Yb2CoNi3Si4 (#21) was studied in AM05 (remark: doubtful: it includes the strain energy of another functional's geometry), where its energy of mixing ΔE_mix (reference states: YbNi2Si2 and YbCo2Si2, both in space group I4/mmm) equals 10.19 meV atom⁻¹.